r²SCAN run on hexagonal Ti₅Pt₃O (P6₃/mcm, No. 193) finished: average atomic basin volume of titanium from Bader analysis = 9.5 Å3, average atomic basin volume of platinum from Bader analysis = 24.0 Å3, average atomic basin volume of oxygen from Bader analysis = 10.1 Å3
r²SCAN run on tetragonal ordered Zr₀.₅Ti₀.₅PdCuIn (P4̄m2, No. 115) finished: average atomic basin volume of zirconium from Bader analysis = 14.1 Å3, average atomic basin volume of titanium from Bader analysis = 10.8 Å3, average atomic basin volume of palladium from Bader analysis = 20.1 Å3, average atomic basin volume of copper from Bader analysis = 15.3 Å3, average atomic basin volume of indium from Bader analysis = 17.8 Å3